DFT results

HSE06 predicts that an O vacancy (charge +1; the missing O was bonded to 2 In, 1 Ga and 1 Zn; nearest metals Ga at 1.8 Å, In at 2.3 Å, In at 2.4 Å, Zn at 2.5 Å and Ga at 3.2 Å) in In-Ga-Zn oxide (amorphous, 2:1:3 metal atomic ratio) (remark: not checked against measurements; a learned potential made the glass; it may ionize in a larger cell) has a relative energy E$_{rel}$ (zero at the mean of the two neighboring charge states, positive for a never-stable form) of 0.91 eV.

HSE06 gives an O vacancy holding one H (charge 0; as H on metal; the missing O was bonded to 2 Ga and 1 Zn; nearest metals Ga at 1.8 Å, Ga at 2.0 Å, Zn at 2.3 Å, In at 3.4 Å and In at 3.9 Å) in amorphous InGaZnO4 of low density (5.24 g/cm³) (remark: not checked against measurements; a learned potential made the glass; it may ionize in a larger cell) a relative energy E$_{rel}$ (zero at the mean of the two neighboring charge states, positive for a never-stable form) of 0.56 eV.

HSE06 gives an O vacancy (charge +1; the missing O was bonded to 2 In and 2 Zn; nearest metals Zn at 1.8 Å, Zn at 1.9 Å, In at 2.2 Å, In at 2.6 Å and Ga at 3.3 Å) in In-Ga-Zn oxide (amorphous, 2:1:2 metal atomic ratio) (remark: not checked against measurements; a learned potential made the glass; it may ionize in a larger cell) a relative energy E$_{rel}$ (zero at the mean of the two neighboring charge states, positive for a never-stable form) of 1.33 eV.

HSE06 gives an O vacancy (charge +1; the missing O was bonded to 1 In and 2 Ga; nearest metals Ga at 1.8 Å, Ga at 1.9 Å, In at 2.3 Å, In at 3.5 Å and Ga at 3.6 Å) in amorphous In-Ga oxide (In:Ga = 1:1) (remark: not checked against measurements; a learned potential made the glass) a relative energy E$_{rel}$ (zero at the mean of the two neighboring charge states, positive for a never-stable form) of 1.18 eV.

HSE06 predicts that an O vacancy (charge +1; the missing O was bonded to 3 Ga; nearest metals Ga at 1.5 Å, Ga at 1.9 Å, Ga at 2.2 Å, Ga at 3.2 Å and Ga at 3.6 Å) in non-crystalline Ga-Zn oxide of metal composition Ga:Zn = 5:1 (remark: not checked against measurements; a learned potential made the glass) has a relative energy E$_{rel}$ (zero at the mean of the two neighboring charge states, positive for a never-stable form) of 1.57 eV.

HSE06 predicts that an O vacancy holding one H (charge 0; as H on metal; the missing O was bonded to 2 In, 1 Ga and 1 Zn; nearest metals In at 1.9 Å, Zn at 2.0 Å, Ga at 2.6 Å, In at 2.6 Å and Zn at 3.0 Å) in In-Ga-Zn oxide (amorphous, 1:3:6 metal atomic ratio) (remark: not checked against measurements; a learned potential made the glass) has a relative energy E$_{rel}$ (zero at the mean of the two neighboring charge states, positive for a never-stable form) of 1.38 eV.